{"formula": "Ca3MgO4", "sg": "P4/mmm", "case": "neutral Mg-on-Ca antisite (site 2 of 2), 32-atom cell, from the pure elements", "xc": "DFT (PBEsol)", "defect formation energy [eV]": 0.80}
{"formula": "Nb2CuCS2 (11-20) surface", "sg": "#156", "case": "film 10.0 angstroms in thickness", "xc": "DFT (PBEsol)", "electronic DOS in a window of about ±0.2 eV centered on the Fermi energy [states/eV per atom]": 0.381}